Relaxed structures from a DFT study of these cases:
- Pt on Si's site with added H near the interface of SiO2 on Si(001) (model 3)
- Pt on Si's site near the interface of SiO2 on Si(001) (model 3)

They can include metastable forms and reference structures, such as a clean host or a free molecule. Learned potentials proposed many of the starting structures, and made any amorphous part.

A periodic cell (H7O69PtSi132, charge -1), relaxed in r2SCAN:
209
Lattice="10.8886 0 0 0 10.8886 0 0.5359 0.1607 30.0152" pbc="T T T"
O 2.791 8.195 0.145
O 8.3 2.704 0.24
Si 4.379 4.109 0.64
Si 1.637 7.103 0.604
Si 3.914 9.316 0.622
Si 1.268 1.293 0.721
Si 9.122 9.102 0.745
Si 7.229 1.563 0.774
Si 9.411 3.778 0.831
Si 7.431 7.382 0.769
Si 2.796 5.412 1.85
Si 5.555 8.213 1.944
Si 2.812 0.037 1.969
Si 8.299 5.521 1.97
Si 0.071 8.208 1.97
Si 5.656 2.771 2.058
Si 8.279 10.846 2.098
Si 10.91 2.623 2.177
Si 4.206 1.388 3.333
Si 1.465 4.09 3.327
Si 4.197 6.767 3.265
Si 1.435 9.57 3.348
Si 6.958 4.166 3.404
Si 9.692 6.792 3.38
Si 6.819 9.569 3.413
Si 9.608 1.27 3.522
Si 2.827 8.155 4.643
Si 2.833 2.741 4.699
Si 0.138 5.435 4.744
Si 5.528 5.47 4.729
Si 8.256 8.168 4.696
Si 5.51 0.044 4.771
Si 8.27 2.742 4.764
Si 0.122 10.849 4.821
Si 1.481 1.377 6.099
Si 6.889 1.402 6.115
Si 4.173 4.103 6.092
Si 9.659 4.075 6.109
Si 1.492 6.819 6.076
Si 6.906 6.82 6.085
Si 4.152 9.52 6.069
Si 9.605 9.498 6.118
Si 8.272 5.439 7.437
Si 5.534 8.18 7.437
Si 2.816 10.887 7.45
Si 11.008 2.716 7.478
Si 5.535 2.758 7.463
Si 2.817 5.46 7.472
Si 10.99 8.145 7.451
Si 8.262 10.908 7.454
Si 4.169 1.386 8.791
Si 9.633 1.361 8.84
Si 1.457 4.083 8.847
Si 6.918 4.097 8.826
Si 4.193 6.819 8.83
Si 9.636 6.78 8.809
Si 1.448 9.525 8.811
Si 6.883 9.553 8.796
Si 8.259 8.168 10.111
Si 5.523 10.933 10.14
Si 2.855 2.744 10.194
Si 8.262 2.721 10.201
Si 10.951 5.412 10.211
Si 5.563 5.458 10.187
Si 2.812 8.181 10.185
Si 10.998 10.877 10.196
Si 1.483 1.375 11.535
Si 6.85 1.378 11.537
Si 1.479 6.753 11.53
Si 6.923 6.85 11.523
Si 9.609 9.477 11.501
Si 4.15 9.618 11.51
Si 4.274 4.054 11.573
Si 9.551 4.099 11.627
Si 10.941 8.064 12.846
Si 5.545 8.269 12.798
Si 8.206 10.834 12.807
Si 11.006 2.72 12.885
Si 2.911 5.439 12.896
Si 5.707 2.826 13.015
Si 8.128 5.484 13.006
Si 2.842 10.955 12.96
Si 9.604 1.259 14.095
Si 1.424 9.431 14.11
Si 1.562 4.04 14.235
Si 4.245 6.947 14.189
Si 4.289 1.421 14.336
Si 9.63 6.748 14.333
Si 6.887 9.519 14.263
Pt 7.03 4.125 14.555
Si 10.898 10.724 15.403
Si 2.776 8.184 15.532
Si 8.41 2.54 15.635
Si 11.08 5.337 15.617
Si 5.81 5.888 15.559
Si 8.274 8.182 15.641
Si 3.108 2.95 15.706
Si 5.606 10.904 15.697
H 7.794 4.743 15.845
O 1.104 0.836 16.105
Si 10.167 3.548 16.832
Si 4.307 4.622 16.753
Si 1.812 6.507 16.884
Si 3.99 9.641 16.878
Si 9.435 9.705 16.927
Si 7.326 1.05 17.018
Si 0.926 1.973 17.246
O 2.453 2.543 17.216
O 3.092 5.585 17.348
Si 6.886 7.174 17.263
H 3.103 10.576 17.625
O 8.354 10.771 17.572
O 5.104 3.968 18.019
H 9.804 3.941 18.211
O 10.102 8.925 18.209
O 6.807 1.925 18.311
O 1.137 7.084 18.26
Si 5.37 8.567 18.382
O 0.436 1.176 18.579
Si 6.349 3.382 18.847
O 7.593 4.434 18.897
O 9.568 6.402 18.947
Si 10.668 7.602 18.955
Si 7.982 6.012 19.097
O 5.962 9.854 19.245
O 4.765 7.547 19.542
Si 10.952 1.199 20.14
O 5.81 3.181 20.351
O 9.351 1.135 20.472
O 11.057 8.067 20.463
O 0.651 2.572 20.733
O 7.703 6.322 20.693
Si 5.641 10.427 20.723
O 4.662 0.819 20.76
O 0.706 10.73 20.774
O 3.241 2.977 21.008
Si 4.564 7.693 21.143
Si 4.713 2.375 21.205
O 1.577 4.962 21.431
Si 10.923 9.387 21.386
O 7.034 10.905 21.372
O 3.044 7.266 21.504
Si 8.604 0.222 21.595
Si 1.774 3.34 21.588
O 4.908 9.23 21.554
O 9.336 9.665 21.61
O 5.528 6.718 21.998
Si 7.02 6.125 22.148
Si 2.342 6.068 22.331
O 6.989 4.57 22.628
O 5.213 2.544 22.743
O 0.748 9.133 22.807
O 8.78 0.922 23.04
O 1.549 2.826 23.102
O 3.494 5.237 23.114
O 7.756 6.965 23.332
O 1.373 6.681 23.466
Si 6.215 3.503 23.578
H 2.008 3.253 23.832
Si 0.675 8.04 23.983
O 10.047 7.689 24.336
O 7.229 2.551 24.403
Si 8.105 1.192 24.473
O 5.355 4.344 24.668
Si 3.938 5.11 24.652
Si 8.577 7.197 24.704
O 7.187 10.798 24.908
O 2.758 4.21 25.322
O 4.061 6.565 25.332
O 1.383 8.625 25.295
O 9.323 1.423 25.514
O 8.663 5.789 25.523
O 7.942 8.356 25.655
O 5.43 8.83 25.723
Si 6.88 9.554 25.911
H 2.848 10.597 25.902
O 0.754 2.693 26.155
Si 4.549 7.653 26.428
Si 2.156 9.431 26.459
Si 10.154 2.224 26.635
Si 2.033 3.566 26.615
O 9.344 3.592 26.981
Si 8.951 5.17 26.992
O 3.254 8.382 27.075
O 3.111 2.607 27.336
O 5.281 4.146 27.424
O 6.925 10.18 27.414
O 5.416 6.828 27.532
O 1.627 4.776 27.596
O 1.098 9.945 27.575
O 5.366 1.438 27.735
O 10.176 6.017 27.667
O 10.354 1.179 27.865
O 7.601 5.334 27.86
Si 4.561 2.81 28.017
Si 6.015 5.434 28.111
Si 6.142 0.219 28.488
Si 0.561 5.524 28.553
Si 11.015 10.761 28.58
O 9.9 9.741 29.18
O 1.352 6.728 29.285
H 7.68 7.309 29.349
O 5.083 10.177 29.288
O 7.199 0.916 29.483
O 4.404 3.102 29.602
O 10.879 4.449 29.605
H 2.323 2.392 29.737
O 5.739 5.354 29.712
O 0.937 0.341 29.892

A periodic cell (H7O69PtSi132, net moment 1 μB), relaxed in r2SCAN:
209
Lattice="10.8886 0 0 0 10.8886 0 0.5359 0.1607 30.0152" pbc="T T T"
O 2.829 8.184 0.149
O 8.337 2.699 0.241
Si 4.413 4.106 0.631
Si 1.673 7.094 0.603
Si 3.947 9.307 0.623
Si 1.301 1.275 0.713
Si 9.153 9.092 0.739
Si 7.263 1.559 0.767
Si 9.452 3.767 0.827
Si 7.468 7.369 0.762
Si 2.833 5.404 1.847
Si 5.594 8.2 1.938
Si 2.846 0.025 1.968
Si 8.341 5.511 1.962
Si 0.106 8.2 1.964
Si 5.691 2.765 2.051
Si 8.313 10.837 2.09
Si 0.063 2.611 2.171
Si 4.245 1.376 3.324
Si 1.507 4.077 3.32
Si 4.239 6.753 3.259
Si 1.473 9.556 3.344
Si 7.003 4.153 3.394
Si 9.732 6.78 3.372
Si 6.858 9.555 3.405
Si 9.649 1.255 3.511
Si 2.87 8.141 4.633
Si 2.874 2.727 4.689
Si 0.18 5.423 4.734
Si 5.575 5.455 4.717
Si 8.296 8.156 4.687
Si 5.548 0.029 4.761
Si 8.312 2.724 4.755
Si 0.16 10.835 4.812
Si 1.521 1.361 6.087
Si 6.933 1.38 6.105
Si 4.228 4.081 6.073
Si 9.703 4.061 6.096
Si 1.539 6.801 6.064
Si 6.949 6.805 6.075
Si 4.192 9.503 6.059
Si 9.648 9.483 6.107
Si 2.879 5.44 7.447
Si 8.316 5.424 7.423
Si 0.148 8.131 7.433
Si 5.575 8.162 7.428
Si 2.854 10.868 7.437
Si 8.3 10.885 7.449
Si 0.163 2.701 7.465
Si 5.582 2.734 7.452
Si 9.667 1.348 8.823
Si 4.221 1.353 8.778
Si 1.531 4.063 8.813
Si 6.962 4.079 8.809
Si 4.237 6.8 8.822
Si 9.69 6.763 8.785
Si 1.489 9.509 8.799
Si 6.93 9.518 8.796
Si 8.304 8.121 10.11
Si 5.554 10.888 10.138
Si 2.904 2.704 10.174
Si 8.309 2.723 10.193
Si 5.62 5.441 10.179
Si 11.038 5.402 10.157
Si 2.854 8.164 10.174
Si 11.027 10.863 10.172
Si 1.529 1.338 11.509
Si 6.899 1.352 11.508
Si 1.518 6.748 11.514
Si 6.995 6.785 11.54
Si 9.644 9.461 11.474
Si 4.197 9.564 11.529
Si 4.297 4.062 11.55
Si 9.67 4.1 11.558
Si 11.077 2.711 12.846
Si 10.966 8.059 12.829
Si 5.602 8.197 12.814
Si 8.224 10.799 12.786
Si 2.927 5.42 12.887
Si 2.842 10.9 12.949
Si 5.606 2.68 12.984
Si 8.265 5.376 12.994
Si 9.604 1.3 14.01
Si 1.43 9.413 14.113
Si 1.569 4.054 14.235
Si 4.299 6.856 14.192
Si 9.64 6.777 14.305
Si 6.885 9.519 14.261
Si 4.18 1.395 14.369
Pt 6.823 4.142 14.433
Si 10.871 10.736 15.402
Si 8.342 2.634 15.456
H 5.844 3.34 15.459
Si 2.816 8.142 15.536
Si 11.083 5.398 15.571
Si 8.268 8.193 15.64
Si 5.561 10.9 15.667
Si 3.064 3.002 15.77
Si 5.735 5.809 15.793
O 1.044 0.886 16.084
Si 10.056 3.651 16.718
Si 7.242 1.159 16.909
Si 1.742 6.559 16.916
Si 3.992 9.627 16.888
Si 9.368 9.768 16.926
Si 4.159 4.678 16.969
Si 0.791 2.021 17.215
O 2.305 2.619 17.239
Si 6.92 7.204 17.299
O 2.905 5.587 17.535
O 8.312 10.916 17.45
H 3.056 10.56 17.578
H 9.614 4.021 18.077
O 6.728 2.042 18.183
O 4.94 4.021 18.244
O 1.023 7.276 18.185
O 9.929 9.023 18.277
Si 5.373 8.589 18.418
O 11.152 1.241 18.531
Si 6.282 3.421 18.901
O 7.511 4.49 18.913
O 9.544 6.441 18.962
Si 10.576 7.701 18.97
Si 7.962 6.047 19.148
O 5.951 9.881 19.272
O 4.781 7.547 19.553
Si 10.905 1.25 20.126
O 5.88 3.083 20.416
O 9.319 1.202 20.512
O 11.016 8.129 20.466
O 0.681 2.609 20.661
O 7.712 6.338 20.741
O 0.683 10.779 20.724
O 4.629 0.795 20.829
Si 5.636 10.426 20.77
O 3.27 2.999 21.016
Si 4.567 7.678 21.161
Si 4.717 2.354 21.263
O 1.581 4.978 21.405
Si 10.921 9.452 21.396
O 7.027 10.924 21.399
O 3.038 7.275 21.491
Si 8.589 0.278 21.64
Si 1.786 3.359 21.561
O 4.933 9.205 21.582
O 9.343 9.734 21.657
O 5.513 6.68 22.003
Si 7.012 6.115 22.19
Si 2.325 6.084 22.323
O 6.994 4.556 22.65
O 5.198 2.543 22.801
O 0.786 9.189 22.791
O 8.754 0.99 23.074
O 1.524 2.828 23.062
O 3.466 5.255 23.119
O 1.339 6.71 23.431
O 7.723 6.968 23.371
Si 6.207 3.512 23.622
H 1.983 3.232 23.806
Si 0.671 8.081 23.959
O 10.026 7.766 24.271
Si 8.089 1.214 24.521
O 7.204 2.57 24.475
O 5.347 4.392 24.677
Si 3.916 5.128 24.656
Si 8.593 7.221 24.711
O 7.186 10.799 24.919
O 2.752 4.197 25.309
O 4.023 6.581 25.339
O 1.376 8.627 25.288
O 8.744 5.814 25.518
O 9.311 1.428 25.557
O 7.955 8.359 25.68
O 5.438 8.826 25.723
Si 6.884 9.552 25.921
H 2.842 10.608 25.862
O 0.761 2.681 26.162
Si 4.539 7.663 26.43
Si 2.155 9.449 26.44
Si 2.039 3.56 26.611
Si 10.16 2.234 26.661
O 9.367 3.614 26.999
Si 8.978 5.192 26.995
O 3.254 8.413 27.073
O 3.123 2.611 27.338
O 5.296 4.145 27.421
O 6.936 10.176 27.422
O 5.397 6.829 27.535
O 1.636 4.782 27.579
O 1.102 9.973 27.554
O 5.38 1.438 27.737
O 10.188 6.032 27.705
O 7.606 5.366 27.824
O 10.361 1.199 27.9
Si 4.575 2.811 28.014
Si 6.024 5.441 28.098
Si 6.16 0.224 28.49
Si 0.588 5.524 28.556
Si 11.029 10.768 28.582
O 9.922 9.735 29.177
O 1.39 6.72 29.289
H 7.715 7.295 29.344
O 5.106 10.182 29.299
O 7.223 0.92 29.48
O 4.425 3.102 29.603
O 10.928 4.437 29.61
H 2.358 2.365 29.723
O 5.771 5.351 29.705
O 0.96 0.322 29.901

A periodic cell (H7O69PtSi132, net moment 1 μB), relaxed in r2SCAN:
209
Lattice="10.8886 0 0 0 10.8886 0 0.5359 0.1607 30.0152" pbc="T T T"
O 2.828 8.178 0.143
O 8.339 2.687 0.237
Si 4.406 4.103 0.629
Si 1.673 7.089 0.605
Si 3.945 9.303 0.62
Si 1.296 1.274 0.717
Si 9.151 9.083 0.738
Si 7.262 1.55 0.765
Si 9.45 3.759 0.828
Si 7.465 7.361 0.763
Si 2.83 5.398 1.849
Si 5.59 8.194 1.936
Si 2.841 0.016 1.966
Si 5.686 2.756 2.043
Si 8.336 5.501 1.962
Si 0.103 8.191 1.964
Si 8.311 10.828 2.089
Si 0.059 2.607 2.176
Si 4.243 1.367 3.321
Si 1.504 4.071 3.323
Si 4.237 6.746 3.259
Si 1.47 9.546 3.344
Si 6.997 4.139 3.391
Si 9.73 6.769 3.371
Si 6.856 9.546 3.405
Si 9.645 1.245 3.512
Si 2.866 8.13 4.636
Si 2.872 2.717 4.688
Si 0.176 5.413 4.737
Si 5.57 5.441 4.713
Si 8.294 8.143 4.684
Si 8.307 2.714 4.756
Si 0.158 10.824 4.811
Si 5.546 10.909 4.761
Si 1.522 1.349 6.084
Si 6.929 1.37 6.109
Si 9.7 4.047 6.098
Si 4.218 4.073 6.075
Si 1.534 6.792 6.069
Si 6.949 6.785 6.067
Si 4.192 9.492 6.059
Si 9.647 9.468 6.105
Si 8.316 5.412 7.425
Si 0.144 8.12 7.44
Si 5.574 8.137 7.416
Si 2.853 10.858 7.437
Si 8.303 10.87 7.444
Si 0.164 2.686 7.464
Si 5.573 2.727 7.451
Si 2.868 5.429 7.456
Si 4.21 1.349 8.779
Si 9.677 1.327 8.821
Si 1.518 4.048 8.825
Si 6.958 4.067 8.806
Si 9.686 6.75 8.797
Si 4.235 6.788 8.822
Si 1.489 9.498 8.802
Si 6.928 9.491 8.773
Si 8.306 8.121 10.113
Si 5.557 10.859 10.096
Si 2.9 2.703 10.19
Si 8.3 2.687 10.17
Si 5.612 5.428 10.178
Si 11.023 5.385 10.178
Si 2.853 8.154 10.176
Si 11.037 10.848 10.186
Si 1.524 1.337 11.534
Si 6.9 1.287 11.466
Si 1.529 6.729 11.523
Si 6.968 6.8 11.536
Si 9.654 9.444 11.492
Si 4.196 9.577 11.509
Si 4.324 4.028 11.562
Si 9.618 4.07 11.558
Si 10.975 8.035 12.841
Si 5.595 8.235 12.808
Si 8.242 10.792 12.799
Si 5.735 2.671 12.937
Si 11.024 2.693 12.851
Si 2.967 5.417 12.89
Si 8.216 5.382 12.971
Si 2.879 10.914 12.959
Si 9.557 1.31 14.081
Si 1.443 9.417 14.109
Si 1.541 4.055 14.18
Si 4.305 6.913 14.206
Si 9.637 6.73 14.314
Si 6.905 9.517 14.282
Si 4.294 1.401 14.355
Pt 6.829 4.142 14.405
Si 10.902 10.75 15.378
Si 8.262 2.644 15.527
Si 11.1 5.365 15.595
Si 2.806 8.159 15.551
Si 8.289 8.162 15.643
Si 3.042 2.976 15.653
Si 5.922 5.923 15.664
Si 5.61 10.899 15.735
O 1.08 0.874 16.106
Si 4.213 4.741 16.593
Si 10.057 3.616 16.743
H 5.999 3.603 16.776
Si 1.812 6.508 16.926
Si 4.005 9.623 16.906
Si 9.473 9.695 16.892
Si 7.353 1.066 17.028
Si 0.842 2.036 17.212
O 2.36 2.652 17.173
Si 6.937 7.223 17.346
O 3.075 5.552 17.449
O 8.423 10.809 17.503
O 5.415 3.716 17.599
H 3.094 10.561 17.624
H 9.713 4.021 18.122
O 10.115 8.93 18.193
O 1.142 7.094 18.289
O 6.983 1.887 18.431
Si 5.399 8.594 18.429
O 0.367 1.286 18.57
Si 6.454 3.33 18.895
O 7.588 4.464 19.012
O 9.591 6.42 19.007
Si 10.68 7.632 18.982
Si 8.004 6.057 19.171
O 5.984 9.893 19.272
O 4.797 7.566 19.577
Si 10.875 1.273 20.136
O 5.518 3.305 20.174
O 9.276 1.172 20.46
O 11.077 8.133 20.468
O 4.641 0.861 20.696
O 0.525 2.661 20.739
O 7.705 6.396 20.742
Si 5.622 10.469 20.741
O 0.656 10.812 20.756
O 3.1 2.93 21.08
Si 4.6 2.403 21.171
Si 4.559 7.73 21.174
O 1.538 5.024 21.408
Si 10.907 9.456 21.385
O 6.993 10.959 21.421
O 3.037 7.299 21.495
Si 8.574 0.25 21.607
Si 1.647 3.402 21.62
O 4.874 9.28 21.562
O 9.308 9.694 21.579
O 5.522 6.769 22.043
Si 7.011 6.166 22.191
Si 2.317 6.111 22.323
O 5.234 2.575 22.644
O 6.976 4.588 22.59
O 0.735 9.212 22.803
O 8.8 0.93 23.05
O 1.359 2.942 23.136
O 3.456 5.253 23.096
O 1.359 6.744 23.449
O 7.746 6.973 23.383
Si 6.208 3.512 23.54
H 1.85 3.336 23.866
Si 0.67 8.106 23.975
O 10.042 7.755 24.319
O 7.206 2.546 24.36
Si 8.101 1.199 24.476
O 5.328 4.335 24.621
Si 3.916 5.112 24.631
Si 8.601 7.219 24.735
O 7.192 10.797 24.902
O 2.741 4.207 25.3
O 4.063 6.561 25.315
O 1.394 8.68 25.279
O 9.304 1.45 25.524
O 8.728 5.806 25.532
O 7.958 8.363 25.691
O 5.441 8.824 25.706
Si 6.885 9.556 25.914
H 2.887 10.62 25.918
O 0.76 2.682 26.159
Si 4.555 7.65 26.413
Si 2.179 9.455 26.459
Si 10.158 2.228 26.647
Si 2.039 3.561 26.608
O 9.365 3.603 26.999
Si 8.979 5.181 27.007
O 3.262 8.382 27.058
O 3.131 2.61 27.318
O 5.301 4.146 27.406
O 6.929 10.182 27.411
O 5.419 6.825 27.519
O 1.642 4.777 27.583
O 1.123 9.96 27.577
O 5.382 1.439 27.732
O 10.194 6.023 27.701
O 7.613 5.35 27.843
O 10.355 1.172 27.867
Si 4.578 2.813 28.004
Si 6.027 5.436 28.098
Si 6.156 0.223 28.487
Si 0.591 5.516 28.56
Si 11.027 10.758 28.581
O 9.922 9.723 29.173
O 1.39 6.714 29.289
H 7.713 7.288 29.344
O 5.102 10.179 29.292
O 7.224 0.913 29.475
O 4.418 3.106 29.589
O 10.926 4.428 29.609
H 2.36 2.361 29.727
O 5.759 5.352 29.701
O 0.938 0.337 29.901

A periodic cell (H7O69PtSi132, charge +1), relaxed in r2SCAN:
209
Lattice="10.8886 0 0 0 10.8886 0 0.5359 0.1607 30.0152" pbc="T T T"
O 8.323 2.68 0.244
O 2.814 8.166 0.152
Si 4.394 4.091 0.63
Si 1.656 7.077 0.599
Si 3.932 9.29 0.62
Si 1.283 1.253 0.714
Si 9.133 9.072 0.731
Si 7.246 1.542 0.764
Si 9.439 3.748 0.824
Si 7.45 7.345 0.758
Si 2.814 5.386 1.845
Si 5.577 8.178 1.933
Si 5.672 2.746 2.047
Si 8.322 5.488 1.962
Si 0.086 8.18 1.958
Si 2.829 10.892 1.968
Si 8.294 10.815 2.085
Si 0.047 2.591 2.172
Si 4.231 1.355 3.32
Si 1.49 4.056 3.316
Si 4.221 6.73 3.254
Si 1.455 9.533 3.339
Si 6.983 4.126 3.394
Si 9.716 6.757 3.366
Si 6.842 9.531 3.399
Si 9.632 1.229 3.505
Si 2.85 8.116 4.628
Si 2.856 2.704 4.684
Si 0.162 5.398 4.728
Si 5.553 5.431 4.713
Si 8.279 8.131 4.68
Si 8.295 2.695 4.751
Si 0.143 10.809 4.808
Si 5.533 10.893 4.755
Si 4.176 9.478 6.049
Si 1.506 1.335 6.077
Si 6.919 1.345 6.104
Si 9.685 4.032 6.086
Si 4.204 4.057 6.072
Si 1.518 6.777 6.059
Si 6.932 6.778 6.065
Si 9.633 9.452 6.102
Si 5.564 2.707 7.44
Si 2.85 5.418 7.449
Si 8.3 5.396 7.41
Si 0.132 8.104 7.434
Si 5.558 8.134 7.416
Si 2.838 10.84 7.425
Si 8.29 10.845 7.448
Si 0.145 2.673 7.453
Si 4.202 1.325 8.761
Si 9.664 1.311 8.811
Si 1.499 4.033 8.812
Si 6.947 4.051 8.79
Si 9.67 6.727 8.783
Si 4.214 6.782 8.81
Si 1.477 9.482 8.793
Si 6.911 9.476 8.791
Si 8.297 8.083 10.114
Si 5.543 10.859 10.113
Si 2.886 2.679 10.154
Si 8.289 2.678 10.16
Si 5.589 5.407 10.15
Si 11.013 5.38 10.171
Si 2.838 8.144 10.176
Si 11.024 10.833 10.172
Si 1.526 1.319 11.501
Si 6.883 1.315 11.477
Si 4.272 4.033 11.521
Si 1.507 6.722 11.524
Si 6.933 6.751 11.532
Si 9.634 9.43 11.472
Si 4.189 9.553 11.514
Si 9.637 4.027 11.552
Si 11.074 2.681 12.845
Si 10.957 8.038 12.834
Si 5.594 8.201 12.812
Si 8.217 10.779 12.769
Si 5.677 2.722 12.928
Si 2.933 5.393 12.887
Si 2.875 10.917 12.939
Si 8.267 5.367 12.957
Si 9.588 1.275 14
Si 1.447 9.414 14.097
Si 1.559 4.039 14.226
Si 4.292 6.862 14.183
Si 9.624 6.745 14.341
Si 6.892 9.507 14.256
Si 4.248 1.421 14.362
Pt 6.804 4.191 14.422
Si 8.352 2.643 15.425
Si 10.887 10.73 15.382
Si 2.813 8.149 15.537
Si 11.088 5.366 15.593
Si 3.054 2.973 15.744
H 7.324 5.179 15.706
Si 8.254 8.189 15.656
Si 5.571 10.884 15.667
Si 5.76 5.917 15.838
O 1.043 0.896 16.065
Si 10.049 3.618 16.738
Si 7.244 1.148 16.909
Si 4.204 4.606 16.919
Si 1.768 6.543 16.908
Si 3.97 9.651 16.889
Si 9.401 9.762 16.909
Si 0.799 2.006 17.225
O 2.314 2.612 17.224
O 2.996 5.594 17.445
Si 6.897 7.29 17.379
O 8.353 10.931 17.412
H 3.022 10.608 17.523
H 9.598 3.998 18.089
O 6.788 2.042 18.188
O 4.976 3.973 18.195
O 1.057 7.216 18.203
O 9.983 9.008 18.238
O 11.174 1.215 18.535
Si 5.337 8.658 18.458
Si 6.314 3.414 18.907
O 7.513 4.515 18.895
O 9.545 6.45 18.945
Si 10.605 7.688 18.967
Si 7.967 6.064 19.174
O 5.917 9.95 19.291
O 4.748 7.601 19.573
Si 10.922 1.255 20.137
O 5.891 3.086 20.411
O 9.336 1.219 20.521
O 11.027 8.138 20.456
O 0.705 2.625 20.632
O 0.693 10.784 20.738
O 7.733 6.337 20.761
Si 5.628 10.464 20.809
O 4.61 0.821 20.867
O 3.284 3.051 20.989
Si 4.563 7.705 21.191
Si 4.714 2.386 21.273
O 1.581 5.002 21.406
Si 10.92 9.455 21.4
O 7.031 10.964 21.401
Si 1.796 3.383 21.548
O 3.037 7.3 21.525
Si 8.598 0.292 21.647
O 4.949 9.227 21.614
O 9.337 9.74 21.633
O 5.519 6.689 21.991
Si 7.015 6.125 22.21
Si 2.324 6.096 22.343
O 6.996 4.565 22.663
O 5.188 2.578 22.806
O 0.77 9.183 22.797
O 1.54 2.824 23.037
O 8.765 0.985 23.087
O 3.467 5.26 23.128
O 1.332 6.711 23.449
O 7.717 6.984 23.385
Si 6.208 3.526 23.639
H 1.983 3.222 23.794
Si 0.663 8.083 23.976
O 10.021 7.764 24.292
Si 8.079 1.204 24.528
O 7.199 2.565 24.474
O 5.349 4.406 24.692
Si 3.907 5.124 24.669
Si 8.587 7.222 24.73
O 7.17 10.791 24.912
O 2.746 4.178 25.306
O 1.377 8.641 25.293
O 3.997 6.575 25.356
O 8.727 5.809 25.526
O 9.291 1.411 25.575
O 7.948 8.36 25.696
O 5.427 8.812 25.72
Si 6.869 9.547 25.921
H 2.84 10.62 25.887
O 0.743 2.668 26.154
Si 4.526 7.659 26.439
Si 2.153 9.455 26.453
Si 2.02 3.547 26.606
Si 10.147 2.224 26.669
O 9.355 3.604 27.004
Si 8.959 5.181 27.002
O 3.248 8.416 27.086
O 3.097 2.599 27.344
O 5.266 4.138 27.426
O 6.916 10.173 27.42
O 5.384 6.822 27.543
O 1.61 4.772 27.567
O 1.093 9.967 27.567
O 5.357 1.43 27.741
O 10.163 6.023 27.719
O 7.584 5.345 27.828
O 10.355 1.196 27.913
Si 4.549 2.8 28.016
Si 6.002 5.43 28.101
Si 6.138 0.215 28.488
Si 0.57 5.509 28.553
Si 11.011 10.756 28.588
O 9.9 9.72 29.174
O 1.377 6.703 29.287
H 7.697 7.265 29.342
O 5.089 10.17 29.301
O 7.203 0.907 29.481
O 4.4 3.087 29.607
O 10.92 4.422 29.616
H 2.339 2.336 29.718
O 5.752 5.337 29.71
O 0.929 0.297 29.922
